First-principles data

Calculations on a (11$\bar{2}$0)-oriented surface of hexagonal Ga2 Mo1 (P6$_2$22) with r²SCAN yield a work function φ of 4.22 eV. Calculations on a (001)-oriented surface of orthorhombic Ca2 Cu1 (Pnma) with optB88-vdW yield a work function φ of 3.06 eV.